[ωB97M-V/SMD//B3LYP-D4 with no outer waters] aqueous [Au(HSO4)(H2O)3]²⁺, square planar, singlet, ligand bound by 1 sulfuryl O, protonated at sulfuryl O; ligand, in any protonation state: sulfate: Wiberg bond order from Au to the ligand's sulfuryl O = 0.47, lowest Wiberg bond order from Au to water = 0.37, highest Wiberg bond order from Au to water = 0.42